Calculated properties

Bi4Te4SeS (space group P2/m) was studied in HSEsol (remark: doubtful: it includes the strain energy of another functional's geometry), where its energy of mixing ΔE_mix (reference states: Bi2Te2Se and Bi2Te2S, both in space group R-3m) equals 2.543 meV atom⁻¹.